DFT results

PBE gives the In<sub>2</sub>Al<sub>3</sub>As<sub>5</sub>(11-20) surface (space group R3m, No. 160) (8.3 Å thick) an EA of 3.9 eV.

PBEsol gives a Sb-for-Sn substitution (SbSn) (4-fold site) in SnCSi (space group P3m1, No. 156) (sublattice concentration 1/8) a substitution energy of 1.3 eV.

PBEsol gives the orthorhombic ruthenium diboride(100) surface (14.2 Å thick) a density of states within about 0.2 eV of the Fermi energy of 0.262 states/eV per atom.

PBEsol gives the Rb<sub>3</sub>BrI<sub>2</sub>(110) surface (space group P4/mmm, No. 123) (6.0 Å thick) a valence band maximum below the vacuum level of 5.1 eV.

HSE06+D3(BJ)-ATM predicts that an As-for-Se substitution (AsSe) (site 2 of 3) in In<sub>2</sub>Ga<sub>2</sub>SSe<sub>3</sub> (space group P3m1, No. 156) (8.33% As doping) (remark: doubtful) has a net magnetic moment of the simulation cell (spin only) of 0.500 μB and a highest spin magnetic moment among all atomic sites of 0.103 μB.

rev-vdW-DF2 gives a nanosheet of PbSiCSn (space group Pmm2, No. 25) (1-layer slab) a calculated energy band gap of 0.0 eV.

SevenNet-l3i5 (machine-learned potential) predicts that Sc<sub>3</sub>AlGa<sub>4</sub>O<sub>12</sub> (space group R3, No. 146) has a volume per atom of 11 Å³/atom.

PBE gives the (010) surface of SnGe2Te3 (space group Cm) (8.5 Å film) an EA of 4.0 eV.